Simulation summary

When CdHgZn2Te4 (I-4) is calculated with r2SCAN-L (remark: doubtful: it includes the strain energy of another functional's geometry), the enthalpy of formation is -0.43 eV per atom.